Simulation summary

Q: What does r2SCAN give for Ni<sub>6</sub>InBi (space group No. 123)?
A: The volume is 13.1 Å³/atom.